r²SCAN+rVV10 predicts that Sn(NMe2)4 adsorbed on chlorinated monoclinic HfO2(-111), with 2.3 terminal Cl and 6.9 bridging Cl per nm² (non-dissociative adsorption, θ = 0.76 nm⁻²) has a shortest nonbonded distance from H of the adsorbed species to Cl of the substrate surface of 2.72 Å, a maximum adsorption-induced Sn–N bond length change of -0.014 Å and a maximum adsorption-induced C–N bond length change of -0.010 Å.

r²SCAN+rVV10 predicts that SiH2(NHtBu)2 adsorbed on Si(100)-(2×1), with one Cl on each dimer atom (non-dissociative adsorption, θ = 0.42 nm⁻²) has a shortest nonbonded distance from H of the adsorbed species to Cl of the substrate surface of 2.64 Å.